When the reaction SiH4* + Br* → SiH3* + HBr* on Si-terminated C54-TiSi2(111) precovered with 8.8 Br per nm² (1.36 nm² cell) is calculated with RPBE//rev-vdW-DF2 (remark: not checked against measurements; the surface itself rearranges; the layer rearranges into a lower form than its reference; an adsorbed state may be short-lived; the layer has a lower arrangement that the search missed; the search may have missed a lower arrangement of the layer; may include a further rebuilding of the surface; the layer is metastable), the reaction energy (each species adsorbed separately) is 1.13 eV.
When the reaction C (second layer) + Si (top layer) → C (top layer) + Si (second layer) (direct exchange between the top two layers; the two bonded atoms swap places directly, with no adatom or vacancy to help) on Cl-terminated Si(001)-(2×1) under +1.5% biaxial strain (cell cross-section 2.44 nm² parallel to the surface) is calculated with rev-vdW-DF2//r2SCAN+rVV10 (remark: not checked against measurements), the reaction energy is 1.16 eV.
We ran RPBE//rev-vdW-DF2 on the reaction Ru(hfac)* + O* → Ru(CF3C(O)CC(CF3)O)* + OH* on Ru(0001) (hfac: hexafluoroacetylacetonate) (remark: this method puts whole depositions too far uphill) and found that its reaction energy (each species adsorbed separately) is 0.38 eV.
When the reaction Si-H* + Si2H6 → Si-SiH3* + SiH4 on Si(110), with one H on each top Si atom (1.25 nm² cell) is calculated with rev-vdW-DF2//r2SCAN+rVV10 (remark: not checked against measurements), the reaction energy (from the separated reactants to the adsorbed products) is -0.39 eV, the reaction energy (from the separated reactants to the separated products) is -0.22 eV and the desorption energy of the gaseous product is 0.17 eV.
We ran r2SCAN+rVV10//rev-vdW-DF2 on the reaction CHNH2* → NH2* + CH* on Al-terminated RuAl(100) (remark: not checked against measurements) and found that its reaction energy (each species adsorbed separately) is -0.67 eV.
When CH3NCH* dissociation into CH3N* and CH* on Mo(110) is calculated with RPBE//rev-vdW-DF2 (remark: not checked against measurements), the reaction energy (each species adsorbed separately) is -1.05 eV.
When the reaction [C2H5O]* + MoCl5 → Cl* + [C2H5O]MoCl4 at a full inhibitor layer of ethanol (bound by EtOH → C2H5O* + ½ H2; 6.7 per nm²) on bare W(110) slab (cell footprint 1.48 nm²) is calculated with optB88-vdW//r2SCAN+rVV10 (remark: not checked against measurements; other bonds change too), the reaction energy (from the separated reactants to the adsorbed products) is -1.81 eV.
We ran PBE0-D3(BJ) on r2SCAN+rVV10 geometries on the reaction Si-N + H2 → Si-H + H-N of one molecule with one Si-N bond in amorphous SiOCN with 11% H (modelled as Si40O40N18C10H14) (at one 1.77 Å bond picked as typical, with the attacked Si bonded to 1 O, 2 N and 1 C, and the leaving N to 3 Si at angles of 107° and 122° to the bond) (remark: the same calculation in r2SCAN+rVV10 missed its lab check on reaction energies; the glass is a bond-switching model; the attacked bond doesn't fully break) and found that its reaction energy (from the free gas and the empty glass, negative if favourable) is 1.25 eV.
When the reaction [C4H11O3P]* + Ru(tmm)(CO)3 → [C4H11O3P]Ru(tmm)(CO)2* + CO (Ru(tmm)(CO)3 = tricarbonyl(trimethylenemethane)ruthenium) at a full inhibitor layer of butylphosphonic acid (bound by BuPO3H2 + OH* → PC4H10O3* + H2O; 3.4 per nm²) on amorphous TiO2 with 4.1 OH per nm² (1.46 nm² cell) is calculated with HSE06-D3(BJ)//r2SCAN+rVV10 (remark: not checked against measurements; one patch of a glass that a learned potential made; the separated products may be too high), the reaction energy (from the separated reactants to the separated products) is 0.81 eV.
We ran rev-vdW-DF2//r2SCAN+rVV10 on the reaction N-H* + Ti(NMe2)4 → N-Ti(NMe2)3* + HNMe2 (Ti(NMe2)4 = tetrakis(dimethylamido)titanium) on a-Si3N4 with an areal density of 4.3 per nm² for NH2 and 4.3 per nm² for NH (cell footprint 1.16 nm²) (remark: not checked against measurements; its edge-sharing tetrahedra may be unusually reactive; one patch of a glass that a learned potential made; the slab has a lower form) and found that its reaction energy (from the separated reactants to the adsorbed products) is -0.68 eV, its reaction energy (from the separated reactants to the separated products) is -0.52 eV and its desorption energy of the gaseous product is 0.15 eV.
When SiH4* + Cl* → SiH3* + HCl* on Si-terminated Mo3Si(110) is calculated with rev-vdW-DF2 (remark: not checked against measurements), the reaction energy (each species adsorbed separately) is 1.00 eV.
When (CH3)3CNH ligand loss from Ta((CH3)3CNH)(NH2)* to give Ta(NH2)* and (CH3)3CNH* on the N-terminated ε-TaN(10-11) surface is calculated with RPBE//rev-vdW-DF2 (remark: this method puts whole depositions too far uphill), the reaction energy (each species adsorbed separately) is 0.15 eV.
When the reaction Si-O + H2O → Si-OH + H-O of one molecule with one Si-O bond in a-SiO2 (1 OH per 6 Si, Si36O75H6 supercell) (for one 1.63 Å Si–O bond chosen for its low-energy transition state, attacked Si coordinated by 4 O, leaving O by 2 Si, Si–O–Si angle 138°) is calculated with rev-vdW-DF2 on r2SCAN+rVV10 geometries (remark: the same calculation in r2SCAN+rVV10 missed its lab check on reaction energies; the glass is a bond-switching model), the reaction energy (from the free gas and the empty glass, negative if favourable) is -0.12 eV.
When cleavage of acac* into CH3C(O)CHC(CH2)O* and H* on Al/Co-terminated CoAl(110) (acac: acetylacetonate) is calculated with r2SCAN+rVV10//rev-vdW-DF2 (remark: not checked against measurements; the slab's lower magnetic state isn't used), the reaction energy (each species adsorbed separately) is -0.32 eV.
We ran ωB97M-V//r2SCAN+rVV10 on the reaction O-H* + SiHCl3 → O-SiHCl2* + HCl on a-Si2N2O (NH2: 1.7 nm⁻², OH: 3.4 nm⁻², NH: 3.4 nm⁻²) (cell footprint 1.18 nm²) (remark: not checked against measurements; its edge-sharing tetrahedra may be unusually reactive; one patch of a glass that a learned potential made; the adsorbed by-product has given its proton to another atom; the slab has a lower form) and found that its reaction energy (from the separated reactants to the adsorbed products) is -1.33 eV and its desorption energy of the gaseous product is 0.71 eV.
When the etch step *Zr + *OH + HCl(g) + H2O(g) → *Zr-Cl + H2O(g) + H2O(g) (HCl turning OH into H2O, with H2O as the proton's relay) on hydroxylated monoclinic ZrO2(-111), with 4.5 bridging OH per nm² (1.33 nm² cell) is calculated with HSE06-D3(BJ)//r2SCAN+rVV10 (remark: not checked against measurements), the reaction energy (from the separated reactants to the separated products) is -0.53 eV, the reaction energy (from the separated reactants to the separated products, at the best site found) is -0.79 eV and the reaction energy (from the separated reactants to the adsorbed products, before desorption) is -2.76 eV.
We ran RPBE//rev-vdW-DF2 on the reaction WO(OH)Cl2* → WOCl2* + OH* on Si-terminated tetragonal WSi2(112) (remark: this method puts whole depositions too far uphill; the surface itself rearranges) and found that its reaction energy (each species adsorbed separately) is -0.81 eV.
We ran optB88-vdW//rev-vdW-DF2 on CH3CHCH2* → CH2CHCH2* + H* on Co(0001) (remark: not checked against measurements) and found that its reaction energy (each species adsorbed separately) is -0.21 eV.
We ran r2SCAN+rVV10//rev-vdW-DF2 on Co(CH3N(CH2)CH2CH2N(CH3)CH3)Cl2* → CoCl2* + CH3N(CH2)CH2CH2N(CH3)CH3* on the Si-terminated CoSi2(111) surface (remark: this method puts whole depositions too far uphill) and found that its reaction energy (each species adsorbed separately) is -0.56 eV.
When the reaction O-H* + Ru(EtCp)2 → O-Ru(EtCp)* + EtCpH (Ru(EtCp)2 = bis(ethylcyclopentadienyl)ruthenium) at a full inhibitor layer of (3-aminopropyl)triethoxysilane (bound by APTES + H* → SiC7H18NO2* + C2H6O; 1.4 per nm²) on amorphous SiO2 surface bearing 4.1 OH groups per nm² (cell footprint 1.45 nm²) is calculated with HSE06-D3(BJ)//r2SCAN+rVV10 (remark: not checked against measurements; one patch of a glass that a learned potential made; the separated products may be too high; the slab has a lower form), the reaction energy (from the separated reactants to the separated products) is 1.80 eV.
When the reaction Si3H8* → SiH3SiH2SiH2* + H* on Si-terminated PtSi(011) (axes b < a < c) is calculated with optB88-vdW//rev-vdW-DF2 (remark: not checked against measurements), the reaction energy (each species adsorbed separately) is -1.32 eV.
When the reaction Cu(Cp)* + H* → Cu* + CpH* on Al-terminated θ-CuAl2(001) is calculated with RPBE//rev-vdW-DF2 (remark: this method puts whole depositions too far uphill; the surface itself rearranges), the reaction energy (each species adsorbed separately) is 0.01 eV.
When C2H4* → 2 CH2* on Ir(211) is calculated with RPBE//rev-vdW-DF2 (remark: not checked against measurements), the reaction energy (each species adsorbed separately) is -0.22 eV.
We ran r2SCAN+rVV10 on the reaction O-H* + Ru(EtCp)2 → O-Ru(EtCp)* + EtCpH (Ru(EtCp)2 = bis(ethylcyclopentadienyl)ruthenium) at a full inhibitor layer of butanethiol (bound by BuSH + OH* → C4H9S* + H2O; 5.2 per nm²), less one molecule per cell, on amorphous InGaZnO4 surface bearing 6.9 OH groups per nm² (cell footprint 1.16 nm²) (remark: not checked against measurements; a spectator ligand has slipped on or left its metal; one patch of a glass that a learned potential made; the reference layer relaxed to a lower form; the slab has a lower form) and found that its reaction energy (from the separated reactants to the adsorbed products) is 3.15 eV.
We ran r2SCAN+rVV10//rev-vdW-DF2 on CH3C(CH)NCCHN(a) → CH3C(CH)NC(a) + HCN(a), CoSi(100), Co/Si termination (remark: not checked against measurements; the slab's lower magnetic state isn't used) and found that its reaction energy (each species adsorbed separately) is 0.21 eV.
When the reaction SiH* → H* + Si* on Si-terminated hexagonal MoSi2(10-11) is calculated with RPBE//rev-vdW-DF2 (remark: not checked against measurements), the reaction energy (each species adsorbed separately) is -0.13 eV.
We ran optB88-vdW//rev-vdW-DF2 on CHNH2(ads) → CNH2(ads) + H(ads) on Si-terminated TaSi2(10-12) (remark: not checked against measurements; the surface itself rearranges) and found that its reaction energy (each species adsorbed separately) is 0.03 eV.
We ran r2SCAN+rVV10//rev-vdW-DF2 on CO* → C* + O* on CO-precovered Rh(111) (6.0 CO/nm²) (1.01 nm² of surface per periodic cell) (remark: not checked against measurements; the slab's lower magnetic state isn't used) and found that its reaction energy (each species adsorbed separately) is 1.26 eV.
We ran optB88-vdW//rev-vdW-DF2 on SiHF(ads) → SiH(ads) + F(ads) on Si-terminated NiSi2(111) (remark: not checked against measurements) and found that its reaction energy (each species adsorbed separately) is -0.23 eV.
When the etch step *AlBr + *Br → AlBr2(g) (the Al is an adatom, and takes Br from the terrace) on Al(111) at a terrace loading of 3.6 Br/nm² (simulation cell with a 1.10 nm² cross-section parallel to the surface) is calculated with r2SCAN+rVV10 (remark: not checked against measurements; another form of the site takes a further ligand with no barrier), the reaction energy (to the adsorbed products, before desorption) is -0.44 eV.
We ran optB88-vdW//rev-vdW-DF2 on the reaction Al(dmap)I* → Al(dmap)* + I* on Al/Ni-terminated NiAl(110) (dmap: 1-dimethylamino-2-propoxide) (remark: this method puts whole depositions too far uphill) and found that its reaction energy (each species adsorbed separately) is 0.43 eV.
We ran rev-vdW-DF2//r2SCAN+rVV10 on the reaction MoCl5 → MoCl4* + Cl* at a full inhibitor layer of acetylacetone (enol) (bound by Hacac + OH* → C5H7O2* + H2O; 3.3 per nm²), less one molecule per cell, on amorphous HfO2 surface bearing 6.7 OH groups per nm² (cell footprint 1.19 nm²) (remark: not checked against measurements; one patch of a glass that a learned potential made; other bonds change too) and found that its reaction energy (from the separated reactants to the adsorbed products) is -1.39 eV.